Formula  Space group  Method  Magnetisation [T]
K2BiPuSe4  No. 10  r2SCAN+rVV10  0.24